Crystal & Case & Method & Remark & Result \\
\hline
bond scission in adsorbed SiClI yielding SiI* + Cl* on the Ni/Si termination of NiSi(010) (Miller indices for b < a < c) & - & rev-vdW-DF2 & this method missed its lab check & activation energy from the adsorbed reactant 0.61 eV \\
reaction Ir(hfac)(CO)2* → Ir(hfac)(CO)* + CO* on Ir(100) & hfac: hexafluoroacetylacetonate & rev-vdW-DF2 & this method missed its lab check; the barrier may be too low, as DFT didn't follow the whole path; it probably has a faster way to split & activation energy from the adsorbed reactant 0.15 eV; transition-state energy referenced to the vapour-phase reactant -3.37 eV \\
HCHO(ads) → CH$_2$(ads) + O(ads) on Rh(111) at a F precoverage of 11.9 nm⁻² & in-plane cell area 1.01 nm² & optB88-vdW//rev-vdW-DF2 & the same calculation in rev-vdW-DF2 missed its lab check on clean surfaces' barriers; the barrier may be too high, as the path starts above the reactants' lowest state; the layer rearranges into a higher form than its reference, and a lower one may exist & activation energy from the adsorbed reactant 3.19 eV; E$_a$,rev (from separately adsorbed products) 1.99 eV; transition-state energy referenced to the vapour-phase reactant 1.91 eV; coverage-induced shift of the transition-state energy from its clean-surface value, both relative to the gas phase 1.94 eV \\
conversion of adsorbed HCOOH to adsorbed COOH plus adsorbed hydrogen on Ru(0001) covered beforehand by 1.3 DMPD per nm² & 1.59 nm² cell, dmpd: 2,4-dimethylpentadienyl & RPBE//rev-vdW-DF2 & the saddle has no imaginary mode on a rigid slab & activation energy from the adsorbed reactant 0.54 eV; E$_a$,rev (from separately adsorbed products) 1.13 eV \\
reaction Cu(hfac)(cod)* → Cu(hfac)* + cod* on Al-terminated θ-CuAl2(001) precovered with 3.8 CH3 per nm² & 1.83 nm² cell, cod: 1,5-cyclooctadiene, hfac: hexafluoroacetylacetonate & RPBE//rev-vdW-DF2 & the surface itself rearranges; a bond is so stretched that an adsorbate may be little more than its pieces; an adsorbed state may be short-lived; it may split as it lands; the saddle has no imaginary mode on a rigid slab; the search may have missed a lower arrangement of the layer; further bonds break past the saddle & activation energy from the adsorbed reactant 0.82 eV \\
reaction Al(iPr-amd)(C2H5)2* → Al(iPr-amd)(C2H5)* + C2H5* on Al/Cu-terminated η2-CuAl(001) (axes b < c < a) & iPr-amd: N,N'-diisopropylacetamidinate & r²SCAN+rVV10//rev-vdW-DF2 & the same calculation in rev-vdW-DF2 missed its lab check; the barrier may be too low, as DFT didn't follow the whole path; the top lies below the separated reactants or products & activation energy from the adsorbed reactant -0.02 eV; transition-state energy referenced to the vapour-phase reactant -1.34 eV \\
AlH$_3$(N(CH$_3$)$_3$)* → AlH$_3$* + N(CH$_3$)$_3$* on the Al-terminated NiAl(100) surface & - & r²SCAN+rVV10//rev-vdW-DF2 & the same calculation in rev-vdW-DF2 missed its lab check & activation energy from the adsorbed reactant 1.27 eV; transition-state energy referenced to the vapour-phase reactant -1.90 eV \\
reaction CH3C(CH2)C(CH3)CH3* → dmbd* + H* on Al/Ru-terminated RuAl(110) & dmbd: 2,3-dimethylbutadiene & RPBE//rev-vdW-DF2 & - & activation energy from the adsorbed reactant 0.16 eV \\
reaction Hf(CH3O)(MeCp)2(NH3)* → Hf(CH3O)(MeCp)2* + NH3* on Hf/N-terminated HfN(100) & - & rev-vdW-DF2 & this method missed its lab check & activation energy from the adsorbed reactant 1.12 eV \\
surface reaction N$_2$H$_4$(ads) → 2 NH$_2$(ads) on Mo(321) with 2.4 preadsorbed Cp ligands per nm² & in-plane cell area 1.67 nm² & rev-vdW-DF2 & this method missed its lab check on clean surfaces' barriers; the layer has a lower arrangement that the search missed & activation energy from the adsorbed reactant 0.37 eV \\
reaction Co(EtCp)2* → Co(cyclo[C(CHCH3)CHCHCHCH])(EtCp)* + H* on Si-terminated CoSi2(111) precovered with 6.1 Co per nm² & in-plane cell area 1.49 nm² & r²SCAN+rVV10//rev-vdW-DF2 & the same calculation in rev-vdW-DF2 missed its lab check on clean surfaces' barriers; may include the slab's own magnetism & activation energy from the adsorbed reactant 0.46 eV; transition-state energy referenced to the vapour-phase reactant -1.46 eV \\
the reaction Al(iPr-amd)(C2H5)2* → Al(iPr-amd)(C2H5)* + C2H5* on Al-terminated Ni2Al3(10-11) & iPr-amd: N,N'-diisopropylacetamidinate & r²SCAN+rVV10//rev-vdW-DF2 & the same calculation in rev-vdW-DF2 missed its lab check & activation energy from the adsorbed reactant 1.03 eV; transition-state energy referenced to the vapour-phase reactant -0.88 eV \\
cyclo[C(CH$_3$)CH$_2$CH$_2$CH$_2$CH]* → cyclo[C(CH$_3$)CH$_2$CH$_2$CHCH]* + H* on the Si-terminated HfSi(210) surface (b < c < a setting) & - & RPBE//rev-vdW-DF2 & the reactant is unbound in this method, so this means little & activation energy from the adsorbed reactant 1.05 eV \\
reaction C2H4* → 2 CH2* on Si-terminated PtSi(011) (axes b < a < c) precovered with 15.8 Si per nm² & in-plane cell area 1.58 nm² & optB88-vdW//rev-vdW-DF2 & the same calculation in rev-vdW-DF2 missed its lab check on clean surfaces' barriers; the surface itself rearranges; the layer rearranges into a higher form than its reference, and a lower one may exist; the barrier may be too high, as the path starts above the reactants' lowest state; the search may have missed a lower arrangement of the layer & activation energy from the adsorbed reactant 2.48 eV \\